monoclinic (P21/c) Hf0.5Zr0.5O2, clamped to the polar phase's (101) plane at -2% biaxial strain, in its own lowest orientation, one quasi-random Hf16Zr16O64 cell | r²SCAN (remark: not checked against measurements; the monoclinic phase is strongly distorted) | relative energy (polar Pca2_1 film = 0) 9.6 meV per formula unit
gaseous VEt3(OH), name: triethyl(hydroxo)vanadium | ωB97M-V//ωB97X-D3(BJ) | cation relaxation energy (E_relaxed − E_neutral geometry) -0.41 eV | anion relaxation energy (E_relaxed − E_neutral geometry) -0.48 eV
α-cristobalite SiO2(101) with 4.9 single silanols per nm², reaction Ta-O-H* + SiH3(NiPr2) → Ta-O-SiH3* + HNiPr2 (next cycle's ligand exchange; following O-H* + TaCl5 → O-TaCl4* + HCl and then O-TaCl4* + H2O → O-TaCl3(OH)* + HCl and then O-TaCl3(OH)* + H2O → O-TaCl2(OH)2* + HCl and then O-TaCl2(OH)2* + H2O → O-TaCl(OH)3* + HCl and then O-TaCl(OH)3* + H2O → O-Ta(OH)4* + HCl; the grafted Ta is bonded to one O and one OH of the surface), 1.63 nm² cell | RPBE//r2SCAN+rVV10 (remark: r2SCAN+rVV10 missed its lab check on barriers; a barrierless path may exist; a higher saddle may lie on the way; the saddle covers only a later part of the step; the saddle covers only part of the step) | reverse barrier from the adsorbed products 0.55 eV
hexagonal lanthanum oxide in #164, carbon on the oxygen site, total magnetic moment 1 μB for q = +3 and 2 μB for q = +2, metastable configuration at q = +2 | DD-r2SCAN (remark: one charge is never the lowest (negative U)) | ΔQ (+3/+2) 4.71 amu^½ Å | maximum atomic displacement between charge states +3 and +2 0.35 Å
clean TiN(100), ordered monolayer of the thiol C12H23F3S (R-SH → RS* + ½ H2, R = 12,12,12-trifluorododecyl) | optB88-vdW on rev-vdW-DF2 geometries (remark: not checked against measurements; a small difference, which magnifies errors) | ΔE_rxn per additional molecule for a coverage change from 3.20 to 3.74 nm⁻² (exothermic if negative) -2.5 eV | ΔE_rxn per additional molecule for a coverage change from 3.74 to 4.48 nm⁻² (exothermic if negative) -3.0 eV
amorphous ternary oxide containing indium and zinc in a mole ratio of 1 to 2, O atom (bonded to 1 In and 3 Zn; 3.39 Å from the defect) at an O vacancy with one H 3.9 Å away (charge -1; as H on metal; the missing O was bonded to 1 In and 3 Zn; the metals nearest to the vacant site are In at 1.7 Å, Zn at 1.8 Å, In at 2.4 Å, In at 2.5 Å and Zn at 3.2 Å) | HSE06 on r2SCAN geometries (remark: such values missed their lab check; a learned potential made the glass; it may ionize in a larger cell; metals trap two of the electrons, and in HSE06 such forms are almost never as stable as charge +1; includes a lasting rearrangement of the glass) | nuclear quadrupole coupling constant C_Q of ¹⁷O 2.66 MHz
the reaction Co(acac)2* → Co(CH3C(O)CHC(CH2)O)(acac)* + H* on Co/Si-terminated CoSi(100) precovered with 14.1 Si per nm², 1.56 nm² cell, acac: acetylacetonate | optB88-vdW//rev-vdW-DF2 (remark: the same calculation in rev-vdW-DF2 missed its lab check on clean surfaces' barriers; the surface itself rearranges) | apparent activation barrier, referenced to the gas-phase reactant -1.31 eV | TS energy shift, covered minus clean surface, gas-referenced 1.01 eV
CoSi₂(111) (bare, Si-Co-Si termination), Ga atom (in a molecule with no bond to the surface; bonded to 3 C) of intact adsorbed GaEt3, coverage = 0.91/nm2 | r2SCAN ΔSCF on r2SCAN+rVV10 geometries (remark: not checked against measurements; at best metastable, as a reacted form is lower) | initial-state part of the Ga 2p3/2 shift (relative to Ga bonded to 3 C in gaseous GaEt3, after adding the adsorbate-free surface's work function) 0.10 eV
WSe₂ (tungsten diselenide), primary knock-on selenium atom, 2H polytype (3 W neighbours), 150-atom box at 0 K on the r2SCAN+rVV10 lattice, knock-on velocity parallel to [-1 0.04 0.96 0.42], 4° from head-on at a bonded neighbour, clearing the W atom 2.5 Å ahead by 0.2 Å | r2SCAN molecular dynamics | maximum kinetic energy of any atom other than the PKA at a recoil energy of 32.6 eV 21.0 eV | maximum kinetic energy of any atom other than the PKA at a recoil energy of 35.7 eV 23.4 eV
otherwise H-terminated Si(110), band of the twist of GeH2 bonded to Ge and Si (one mode per cell) at the reacting site after the step Ge2H6(g) → Ge2H5* + H* (at two bonded surface atoms (bare Si and bare Si)), cell area 1.3 nm² | rev-vdW-DF2 (remark: the product may have lower forms) | harm. freq. 619 cm⁻¹
AlN (aluminum nitride), gallium on the aluminum site next to zinc on the aluminum site, charge +1, spin 1, about Cs symmetry, nucleus: N with 3 Al at 1.87 to 1.91 Å and 1 Zn at 1.93 Å, 3.27 Å from the atom with the most spin, mean of 2 alike | HSE06 | l = 1 component of the spin population in the atom's PAW sphere 0.125 electrons
S diffusion along the coincidence interface of Ir(111) with bcc Ta(110), commensurate 6:5 supercell, rotated 19.5°, with Ta strained 0.8%/-1.3% | RPBE (remark: the same calculation in r2SCAN missed its lab check; an idealized interface; metastable, as the host can rebuild around the defect; may depend on the cell's width; the defect probably lies lower away from the interface) | activation energy in the easiest direction minus the bulk value -2.11 eV | Ea,gb(min) − Ea,bulk + ΔE_seg -3.49 eV